First-principles data

| crystal | space group | system | experiment | theory | result |
|---|---|---|---|---|---|
| cubic RbSbO3 | Fd-3m | - | - | r²SCAN | bulk modulus K 130 GPa |
| defect chalcopyrite In2CdTe4 | - | - | electron mass = 0.15 m_e (approximate, nearly independent of composition across the CdIn2Se4-In2CdTe4 alloys, thermoelectric power) | r2SCAN+rVV10 | electron effective mass for density of states calculations 0.14 m_e; effective electron mass mn* in the direction of lowest mass 0.13 m_e; maximum directional electron effective mass 0.19 m_e; interband spacing to the next-higher band at the electron band edge 0.65 eV; hole DOS mass 1.21 m_e; hole effective mass in the lightest direction 0.50 m_e |
| rhombohedral Sn2Ag2SrTe4 | R-3m | - | - | r2SCAN+rVV10 | magnetic moment per atom 0.00 μB per atom |
| TaRe2 | P-3m1 | - | - | r²SCAN | magnetic moment per atom 0.00 μB per atom |
| trigonal PtTm2O2S2Cl2 | P-3m1 | temperature: 300 | - | r2SCAN+rVV10 | highest directional κL at room temperature (r2SCAN+vdW) 54.4 W/m·K; isotopically pure average lattice thermal conductivity at room temperature (r2SCAN, BTE) 37.44 W/m·K; fractional four-phonon contribution to the inverse lifetime of heat-carrying phonons at room temperature from Boltzmann transport theory at the r2SCAN level 5 %; phonon MFP at 50% of cumulative κL at room temperature from the Boltzmann transport equation with r2SCAN 166.0 nm; phononic thermal conductivity κph parallel to the crystallographic a axis at room temperature from the BTE at the r2SCAN level 54.40 W/m·K; b-axis κl at room temperature obtained by solving the BTE with the r²SCAN functional 54.40 W/m·K |
| cubic ZrH3 | Fm-3m | - | - | r²SCAN | heat of formation -0.28 eV per atom |
| orthorhombic CaLiSb | Pnma | - | - | HSE06 | calculated bandgap energy 1.21 eV |
| trigonal Ar2Hg | P-3m1 | - | - | r2SCAN+rVV10 | magnetic moment per atom 0.00 μB per atom |